RPBE//rev-vdW-DF2 predicts that the reaction Pt(CH2)(CH3)(cod)* → Pt(CH3)(cod)* + CH2* on Pt(111) (cod: 1,5-cyclooctadiene) (remark: this method puts whole depositions too far uphill; an adsorbate's ring lies on the surface, and has nearly left its metal) has a reaction energy at infinite separation of the adsorbed species of -0.63 eV.
harmonic transition-state theory on optB88-vdW//rev-vdW-DF2 gives the reaction SiH2Cl2* → SiH2Cl* + Cl* on Si-terminated Mo3Si(110) precovered with 5.9 I per nm² (1.35 nm² cell) (remark: the same calculation in rev-vdW-DF2 missed its lab check on clean surfaces' barriers; the saddle has no imaginary mode on a rigid slab; the layer rearranges into a higher form than its reference, and a lower one may exist; DFT didn't follow the whole path) a log10 of the reverse reaction rate per site in s⁻¹ at unit coverages and 300 °C of 8.2.
r2SCAN+rVV10 gives the band of the bend of OH bonded to Si (mixed with the Si-O stretch of OH bonded to Si; the 3rd highest in wavenumber of 4 such; one mode per cell) at the reacting site after the step O-H* + Si(nPr)(OMe)3 → O-Si(nPr)(OMe)2* + MeOH on α-cristobalite SiO₂(101) with a single-silanol density of 4.9 nm⁻² (cell covering 1.6 square nanometres) (remark: not checked against measurements; the product may have lower forms) an out-of-plane IR intensity per cell of 130 km/mol.
ωB97M-V/C-PCM//B3LYP-D4 gives the aqueous cleavage of the Ge-Si bond of Ge(OH)2-Si on an edge of a ten-atom cage cut from silicon and capped with H, as on a (100) face, with Si elsewhere (a cluster model of SiGe) by water (3 further explicit waters, in pure water, an alternative to the lowest path found, associative path) (remark: this method missed its lab check; ωB97M-V's barriers for Ge and SiGe are far above those from measured etch rates) a ΔG‡(25 °C, largest rise from reactants or any earlier minimum) of 138.3 kJ/mol.
r2SCAN predicts that one excess Co atom in NbB₂ (niobium diboride) [P6/mmm, #191] (occupying a B site after displacing its B atom) has a local magnetic moment on Co of 0 Bohr magnetons, a relaxation volume of 16.1 Å³ and a shortest cobalt-boron distance of 1.91 Å.
r2SCAN gives the Fe–Sn complex (Fe_Ga–Sn_Ga) in GaN (gallium nitride) (net spin moment: 5 μB for charge +1, 4 μB for charge 0, metastable defect configuration for charge 0) (remark: such energies were too low in their lab check) a vertical excitation energy from the defect level to the CBM, initial charge state 0 of 0.82 eV and a vertical emission energy for radiative hole capture at charge state 0 of 1.55 eV.
r2SCAN predicts that the C–Ga complex (C_As–Ga_As) in GaAs (gallium arsenide) (charge +1, Cs symmetry, local vibrational mode: the 2nd highest of 3) (remark: the structure may be metastable in r2SCAN; the ground state's spin is unsure) has a harmonic wavenumber ν̃ of 568 cm^-1, a harmonic vibrational frequency (64-site supercell, single k-point) of 574 cm^-1 and a harmonic wavenumber ν̃ with the defect's carbon-12 atom replaced by carbon-13 of 547 cm^-1.
r2SCAN+rVV10 predicts that the reaction H2S → SH* + H* (dissociative adsorption) on adsorbate-free InP(110) (cell cross-section 1.47 nm² parallel to the surface) has a Bader partial charge of the reacting indium atom at the transition state of 1.00 e, a Bader partial charge of the reacting phosphorus atom at the transition state of -0.80 e, a Bader partial charge of the reacting sulfur atom at the transition state of -0.33 e and a Bader partial charge of the reacting hydrogen atom at the transition state of 0.10 e.
rev-vdW-DF2//r2SCAN+rVV10 gives the etch reaction InF3(s) + Hacnac(g) → InF2(acnac)(g) + HF(g) (acnac = 4-iminopent-2-en-2-olate) of InF₃ (bulk) [R-3c] (remark: only r2SCAN+rVV10 has a lab check's verdict) an energy of the overall reaction per atom removed of 2.12 eV.
r2SCAN gives a Si vacancy near the interface of Si4O5N2 on Si(001) (3.4 Å into the Si from interface 1, at a site bonded to 4 Si, Fermi level at the VBM of Si, against Si) (remark: one site in one model; a nearby site is lower; a lower state of another sort isn't counted; not checked against measurements) a formation energy for a defect charge of +2 of 4.48 eV, a formation energy for a defect charge of +1 of 4.23 eV and a formation energy for a defect charge of -1 of 4.66 eV.
r2SCAN+rVV10 gives the TiC(100)-supported Pt_4 cluster (bare support) (adsorption only, no surface reaction) (remark: this method missed its lab check) an E_upright/heaped − E_flat of 0.28 eV.
optB88-vdW on rev-vdW-DF2 geometries gives an ordered monolayer of the carboxylic acid C11H5F17O2 (R-COOH → RCOO* + ½ H2, R = 1H,1H,2H,2H-perfluorodecyl) on bare θ-TaN(0001), Ta termination (areal density 2.69 nm⁻², 1-molecule supercell) (remark: not checked against measurements; the uncoated surface has a lower, rebuilt form; a carboxylate has bent over, and binds through its carbon too) a reaction energy per molecule relative to the uncoated surface and gas-phase molecules (negative = favorable) of -4.54 eV.
LAK on r2SCAN geometries predicts that a Zn atom (neighbours O at 1.85, 1.90 and 1.93 Å; nearest metal Ga at 3.01 Å; 2.41 Å from the defect) at an O vacancy with one H 2.4 Å away (charge 0; as H on metal; the missing O was bonded to 2 In and 1 Zn; the metals nearest to the vacant site are In at 1.9 Å, In at 2.3 Å, Zn at 2.4 Å, In at 3.2 Å and Zn at 3.3 Å) in low-density amorphous structure of InGaZnO₄ at 5.53 grams per cubic centimetre (remark: a learned potential made the glass; this form is never the stable one in HSE06) has a s contribution to the local spin moment in the PAW sphere of 0.000 electrons, a np↑ − np↓ within the atomic PAW sphere of 0.003 electrons and a nd↑ − nd↓ in the atom's PAW sphere of 0.006 electrons.
RPBE on r2SCAN geometries predicts that interstitial Sb (Sbᵢ) in Ni₂Si (dinickel silicide) [Pnma, #62] (remark: not checked against measurements; it pushes an atom of Si off its site) has a dissolution energy of Sb, referenced to bulk Sb of 5.15 eV.
BEEF-vdW on rev-vdW-DF2 geometries gives an ordered monolayer of the thiol C18H38S (R-SH → RS* + H*, R = octadecyl, H* on a surface anion) on uncoated hexagonal La₂O₃ (0001) (areal density 4.99 nm⁻², 2-molecule supercell) (remark: this kind of calculation missed its lab check; such changes were mostly too negative; includes a rearrangement of the surface) a surface-dipole contribution to the work function change on coating (vacuum-level step, no band bending) of 0.05 eV.
r2SCAN molecular dynamics predicts that the recoil ejection of N from the surface of N/Cu(111) at a coverage of 18.2 atoms/nm² (primary knock-on atom N in the topmost position, 4 N–Cu bonds to the slab, directed along the normal toward vacuum, 0.66 nm² cell, 0 K) (remark: not checked against measurements) has an estimated outward translational energy of the desorbed N atom after a recoil of 6.513 eV of 0.46 eV and an estimated outward translational energy of the desorbed N atom after a recoil of 8.132 eV of 2.28 eV.
LAK on r2SCAN geometries predicts that an In atom (bonded to 5 O; 3.46 Å from the defect) at an O vacancy (charge +2; the missing O was bonded to 3 In and 1 Ga; nearest metals Ga at 2.0 Å, In at 2.3 Å, In at 2.4 Å, In at 2.9 Å and In at 3.5 Å) in non-crystalline In–Ga–Zn oxide with [In]:[Ga]:[Zn] = 10:1:1 (remark: such values missed their lab check, which had only other elements; a learned potential made the glass; includes a lasting rearrangement of the glass) has a C_Q (e²qQ/h) of ¹¹⁵In of -207 MHz.
r2SCAN gives AuSn [P63/mmc] (NiAs-type structure, in tension along [0001], other stresses relaxed) an elastic strain energy per atom under a tensile strain of 10% of 41.5 meV atom⁻¹.
DD-PBE0 on HSE06 geometries predicts that the Cl–Y complex (Cl_O–Y_Al) in alpha-aluminum oxide [R3̄c, #167] (charge 0, spin 1/2, about C1 symmetry, nucleus: O with 3 Al at 1.80 to 1.91 Å and 1 Y at 2.16 Å, 2.16 Å from the atom with the most spin) (remark: this charge is never the stable one; the sign means little, as η is near 1) has an electric quadrupole interaction constant eQV_zz/h of O-17 of -3.09 MHz.
r2SCAN-D4//ωB97X-D3(BJ) (ωB97X-V for some structures) predicts that W(CH₃)₆ + SiF₂ → W(SiF₂CH₃)(CH₃)₅ (insertion, gas phase) (remark: the same calculation in ωB97M-V missed its lab check on activation energies) has an activation enthalpy ΔH‡ at 298 K for the singlet pathway from isolated reactants of -5.2 kJ/mol.
ωB97M-V/SMD//B3LYP-D4 gives Ge-Ge bond cleavage in GeH(GeH₃)₂-GeH₃ (a cluster model of germanium) by NH₂O⁻ in aqueous solution (3 additional explicit water molecules, 1 M etchant, direct pathway without adduct formation) (remark: this method missed its lab check) a ΔGRC relative to isolated reactants (T = 25 °C) of 24.6 kJ/mol, a Gibbs energy with respect to the infinitely separated reactants of the intermediate with the bond cleaved and a new group attached to the centre at 25 °C of 77.8 kJ/mol, a ΔG of TS2 vs. separated reactants (H transfer, 25 °C) of 125.3 kJ/mol and a Gibbs energy ΔG of the post-reactive complex relative to the reactants at infinite separation (25 °C) of 43.6 kJ/mol.
HSE06-D3(BJ)//r2SCAN+rVV10 with a CCSD(T) cluster correction gives the etch step H2O2(g) → H2O (near the surface, with no covalent bond to it) + O (on the site's own Si and its neighbour Si), with the surface's Si-Si (the named bond) parted (the first reaction of H2O2 near the Si-Si chain bond of (*Si)(*SiH)Si(OH)2; once the site has reacted with 1 H2O) on Si(110), with one H on each top Si atom (1.25 nm² cell) (remark: not checked against measurements) a pre-reaction adsorption energy (negative = favorable) of -0.52 eV and a product energy minus the sum of the isolated reactant energies of -5.75 eV.
rev-vdW-DF2 predicts that H atom transfer from adsorbed C₂H₅ to the Si-terminated Mo₅Si₃(110) surface, leaving C₂H₄* has a length of the breaking C-H bond in the transition state of 1.56 Å, a TS imaginary mode frequency with a frozen slab (absolute value) of 934 cm^-1, a net Bader charge of the adsorbate at the transition state of -0.88 e and a ZPE correction to Ea,fwd of -0.17 eV.
PBEsol on rescaled r2SCAN geometries gives interstitial C paired with interstitial N in Mo (molybdenum) [Im3̄m, #229] (108-site cell, pair separation 2.85 Å, 2 common host neighbours, C with 6 and N with 6 Mo neighbours) (remark: not checked against measurements; the interaction reaches far, so further shells and periodic images may matter) an Eb (positive if bound) of 0.348 eV.
LAK ΔSCF on r2SCAN geometries predicts that an In atom (with a share of the trapped electrons; neighbours O at 2.07, 2.17, 2.21 and 2.59 Å; nearest metal In at 2.76 Å; 4.67 Å from the defect) at interstitial H (charge -1; as a hydroxyl; nearest metals Ga at 2.5 Å, In at 2.5 Å, In at 2.9 Å, In at 2.9 Å and Ga at 2.9 Å) in amorphous In-Ga-O with In:Ga = 2:1 (remark: not checked against measurements; a learned potential made the glass; metals trap two of the electrons, and in HSE06 such forms are almost never as stable as charge +1; includes a lasting rearrangement of the glass; without the cell's charged background, about 0.2 eV higher per unit of positive charge) has an In 3d core-level shift (CLS) from the mean In binding energy in the pristine film of -0.40 eV.
r2SCAN+rVV10 gives RuCp2 adsorbed on Ge(100)-(2×1), with one SH and one H on each dimer, and every SH on the same side of the row (coverage 0.78 per nm², intact) a surface distortion energy of 0.01 eV, a molecular deformation energy on adsorption of 0.02 eV, an interaction energy of the strained adsorbate and surface in the distortion/interaction analysis of -0.74 eV and a nonlocal correlation contribution to the adsorption energy (dispersion) of -0.49 eV.
r2SCAN predicts that an extra K atom in amorphous Cu50Zr50 (relaxed from the largest voids, mean over sites) (remark: a learned potential made the glass) has a Bader charge of K at the saddle point of the lowest-barrier hop of 0.51 e, a VB(K) at the TS of the lowest-Ea hop of 16.0 Å³, a magnetic moment on K at the transition state for the lowest-energy-barrier hop of 0 Bohr magnetons and a NN distance of K (saddle point, lowest-barrier hop) of 2.73 Å.
PBEsol on HSE06 geometries predicts that the F–Si complex (F_O–Si_Ge) in quartz-type germania (charge 0, spin 1/2, about C1 symmetry, nucleus: F with 1 Si at 1.60 Å, part of the defect, 2.54 Å from the atom with the most spin) (remark: this charge is never the stable one; in a test radical the isotropic part was over 25% off the all-electron value) has an isotropic part of the fluorine-19 hyperfine coupling of 575 MHz and an anisotropic hf coupling A_aniso of ¹⁹F (A∥ = A_iso + 2A_aniso) of 83.3 MHz.
LAK on r2SCAN geometries gives a Zn atom (bonded to 4 O; 2.63 Å from the defect) at interstitial H (charge -1; as a hydroxyl; nearest metals Zn at 2.5 Å, Zn at 2.6 Å, Zn at 2.6 Å, Ga at 2.7 Å and In at 2.7 Å) in non-crystalline In–Ga–Zn oxide with [In]:[Ga]:[Zn] = 2:1:3 (remark: such values missed their lab check; a learned potential made the glass; it may ionize in a larger cell; metals trap two of the electrons, and in HSE06 such forms are almost never as stable as charge +1) a ⁶⁷Zn quadrupolar coupling constant C_Q of 12.8 MHz.
RPBE predicts that TaC (tantalum carbide) [Fm3̄m, #225] (stretched along [100], otherwise unconstrained) (remark: past the first instability in r2SCAN) has a true tensile stress σ at ε = 5% of 24.7 GPa.
r2SCAN+rVV10//rev-vdW-DF2 predicts that AlI₂(ads) → AlI(ads) + I(ads) on Al/Cu-terminated η2-CuAl(001) in the b < c < a axis setting (remark: this method puts whole depositions too far uphill) has a reaction energy at infinite separation of the adsorbed species of 0.04 eV.
r2SCAN predicts that an In atom (bonded to 5 O; to 6 O without the defect; 2.16 Å from the defect) at an O vacancy (charge 0; the missing O was bonded to 1 In, 2 Ga and 1 Zn; nearest metals Ga at 1.6 Å, Ga at 1.6 Å, In at 2.2 Å, Zn at 2.4 Å and In at 3.7 Å) in non-crystalline In–Ga–Zn oxide with [In]:[Ga]:[Zn] = 2:1:1 (remark: such values missed their lab check, which had only other elements; a learned potential made the glass; the sign means little, as η is near 1) has a C_Q (e²qQ/h) of ¹¹⁵In of -205 MHz and a ηQ of 0.93.